Calculated properties

B10N2Ta2Ti5 [R-3m]
functional: r²SCAN
formation energy: -1.16 eV per atom

potassium calcium uranium sulfide (K3Ca2U3S8) [R-3m]
functional: r²SCAN
formation energy: -1.94 eV per atom

sodium lithium phosphide (NaLi2P) [Pmmn]
functional: r²SCAN
formation energy: -0.66 eV per atom

K2BaO2 [P-3m1]
functional: r²SCAN
formation energy: -1.76 eV per atom

RbCrF4 [P4/mmm]
functional: r2SCAN+U
formation energy: -3.09 eV per atom

copper manganese oxide (CuMn5O8) [I-4m2]
functional: r²SCAN
formation energy: -1.88 eV per atom

Np2Pt2In intermetallic [P4/mbm]
functional: PBE
formation energy: -0.51 eV per atom

scandium manganese hydride (Sc2MnH6) [Fm-3m]
functional: r²SCAN
formation energy: -0.53 eV per atom